{"compound": "Fe13Ni3", "space_group": "Amm2", "method": "r2SCAN", "avg. Bader charge (Fe) [e]": 0.08, "avg. Bader charge (Ni) [e]": -0.36}
{"compound": "Ba3MgO9Pu2", "space_group": "P-3m1", "method": "r2SCAN+U", "avg. Bader charge (Ba) [e]": 1.59, "avg. Bader charge (Mg) [e]": 1.76, "avg. Bader charge (Pu) [e]": 2.54, "avg. Bader charge (O) [e]": -1.29}